Simulation summary

1. LaGeI in P-3m1: rev-vdW-DF2 density 5.79 g/cm3, formation energy ΔEcp relative to the most competing phases 12 meV atom⁻¹, D(EF) 0.42 per eV per atom